r²SCAN run on La₅CeTaN₈ (Immm) finished: density ρ = 7.06 g/cm3, cohesive energy = 6.11 eV atom⁻¹
r2SCAN+rVV10 run on Ba₃TaAs₃Se (R3m) finished: density ρ = 5.84 g/cm3, decomposition energy (negative if stable) = 188 meV per atom, cohesive energy = 4.60 eV atom⁻¹
r²SCAN run on strontium zincate (SrZnO₂) (P3₁21) finished: density ρ = 5.06 g/cm3, decomposition energy (negative if stable) = 27 meV per atom, cohesive energy = 4.53 eV atom⁻¹
GGA-PBEsol run on LiCa₂Si₃ (P6/mmm) finished: density ρ = 2.32 g/cm3, D(EF) = 0.32 per eV per atom
r²SCAN run on Tl₂AgAuHfTe₄ (Pccm) finished: density ρ = 7.82 g/cm3, decomposition energy (negative if stable) = 35 meV per atom, cohesive energy = 3.36 eV atom⁻¹
r²SCAN run on Rb₄Sc₁₄Se₁₄S₇ (R3) finished: density ρ = 3.82 g/cm3, decomposition energy (negative if stable) = 24 meV per atom, cohesive energy = 4.95 eV atom⁻¹, D(EF) = 0.27 per eV per atom
r²SCAN run on C49 hafnium disilicide (Cmcm) finished: density ρ = 8.03 g/cm3, decomposition energy (negative if stable) = 10 meV per atom, cohesive energy = 5.79 eV atom⁻¹, D(EF) = 0.21 per eV per atom [experiment: density = 8.03 g/cm³ (theoretical density)]
r²SCAN run on Ir₃Ga₃Ge₄ (Im3̄m) finished: density ρ = 10.79 g/cm3, cohesive energy = 4.94 eV atom⁻¹, D(EF) = 0.278 per eV per atom